Simulation summary

[r²SCAN] RuCoNi2Al4 (space group Amm2): density of states within about 0.2 eV of the Fermi level = 0.304 states/eV per atom, spin polarisation near the Fermi level = 32.59 %, largest spin moment on one atom = 0.920 μB
[PBEsol] SrCd2As2 (space group P-3m1): elastic constant C33 = 85.03 GPa, elastic constant C44 = 26.89 GPa, Poisson's ratio (Hill average) = 0.257, longitudinal speed of sound in a polycrystal = 3.938 km/s, transverse speed of sound in a polycrystal = 2.252 km/s, elastic Debye temperature = 254.6 K
[PET-OMat-S (machine-learned potential)] Zr4Nb4Mo (space group I4/mmm): elastic constant C11 = 159.0 GPa, elastic constant C12 = 77.87 GPa, elastic constant C13 = 82.08 GPa, elastic constant C33 = 175.9 GPa, elastic constant C44 = -2.04 GPa
[HSE06+D3] CTe2 (space group Pnma): calculated smallest direct gap = 1.847 eV, hole mass (harmonic mean over directions) = 0.739 m_e
[LAK] Ca2PdAu3In2 (space group P3m1), (0001) plane strained biaxially by +2%: density of states within about 0.2 eV of the Fermi level = 0.445 states/eV per atom
[PBEsol+DMFT] V2MoO6 (space group P-31m): largest lasting moment of a d shell in the paramagnet = 1.393 μB, largest instantaneous moment of a d shell = 1.969 μB, mass enhancement of the quasiparticles = 3.225
[HSE06] ordered Zr0.75Ti0.25Bi (space group P3m1): volume = 25 Å³/atom
[GLLB-SC] SrZrO3 (space group Pnma), +2.4% uniaxial strain along [100], other dimensions held: calculated band gap = 6.9 eV
[HSE06+D3(BJ)] P2S3 (space group P2_1/c) (remark: doubtful: it includes the strain energy of another functional's geometry): energy of formation = -0.3 eV/atom; vs experiment: P2S3 (phase not stated): formation enthalpy = -19.2 kcal/mol (298 K)
[HSE06] Nb2Rh2GaBi (space group I-42d): elastic Debye temperature = 330.7 K
[r²SCAN] Bi2TeO6 (space group Cmce), pressurized to 6 GPa: longest distance from Te to its first shell of neighbours = 1.933 Å, change in volume = -4.482 %
[HSE12] Mn2CoGe (space group P4/mmm) (remark: doubtful: it relaxed to a cell whose proportions differ from the given one's by over 8%): calculated band gap = 0.0 eV